Calculations on Cu7Ag2 (Immm, #71) with DFT-PBEsol yield a density of states within about 0.2 eV of the Fermi level of 0.274 states/eV per atom, a shear modulus (Hill average) of 36.53 GPa, a Young's modulus (Hill average) of 101.3 GPa, a Poisson's ratio (Hill average) of 0.387, a longitudinal speed of sound in a polycrystal of 4.524 km/s and a transverse speed of sound in a polycrystal of 1.943 km/s. Calculations on Zn substituting for Ta in B-tantalum pentoxide (C2/c, #15) (1 in every 12 substituted) with r2SCAN+D3(BJ) yield a net spin moment of the cell of 3 μB and a largest spin moment on one atom of 1.077 μB. With hybrid DFT (HSE06), we obtain for Cu substituting for Hf in cubic hafnium(IV) nitride (1 in every 12 substituted) (remark: doubtful: it includes the strain energy of another functional's geometry) a substitution energy of 8.97 eV. With DFT (r2SCAN), we obtain for Al substituting for Ti in SnTiS4 (I-4, #82) (1 in every 5 substituted) a lattice constant a of 5.595 Å, a lattice constant c of 10.16 Å, a mean distance from the doped site to its 4 nearest neighbours of 2.252 Å and a change in volume per atom of -1.343 %. Calculations on the (10-10) surface of Pd6Cu2Ge (P-62m) (18.8 Å film) with vdW-DF3-opt2 yield a work function of 5.12 eV. With hybrid DFT (HSE06), we obtain for the neutral N interstitial in Ga6RhY2 (P-3, #147) (supercell size: 27 atoms) a density of states within about 0.4 eV of the Fermi level of 0.335 states/eV per atom. With hybrid DFT (HSE06), we obtain for SnGeSeTe (R3m, #160) a calculated smallest direct gap of 0.410 eV and a hole mass (harmonic mean over directions) of 0.085 m_e. Calculations on the Al4FeMn(101) surface (P4/mmm, #123) (slab thickness = 5.6 Å) with PBEsol+SOC (remark: doubtful) yield a magnetic moment of 0.56 μB/atom.